Computed values

| compound | symmetry | case | functional | surface energy γ [J m⁻²] |
|---|---|---|---|---|
| (100)-oriented rubidium silver bismuth chloride surface | I4/m, #87 | thickness t = 11.0 Å | DFT-r2SCAN | 0.2 |
| (100)-oriented MnNi$_3$ surface | I4/mmm, #139 | thickness t = 8.8 Å | PET-OMat-S (machine-learned potential) | 2.3 |